We ran HSE06+D3(BJ) on γ-InSe in R3m (-1.6% uniaxial strain along [11-20]) and found that its computed minimum direct band gap is 1.268 eV. Measurements on unstrained InSe (rhombohedral, R3m) find a smallest direct gap of 1.35 eV.

We ran AM05 on RbSbCl3F in #1 and found that its volume per atom is 32.1 Å³/atom.